Calculated properties

When Sc8Hf6N9 [R-3m] is calculated with r²SCAN, the energy of formation is -1.68 eV/atom.

When CaBiZnVO6 [Ama2, #40] is calculated with r²SCAN, the density is 5.22 g/cm³, the energy above competing phases is 90 meV/atom and the cohesive energy is 5.01 eV/atom.

We ran r²SCAN on TiMoAl2 [I4/mmm, #139] and found that its density is 5.33 g/cm³, its cohesive energy is 4.74 eV/atom and its states at Fermi level is 0.502 per eV per atom.

When Pt7IrO15F [P32, #145] is calculated with B3LYP, the calculated band gap is 0.78 eV.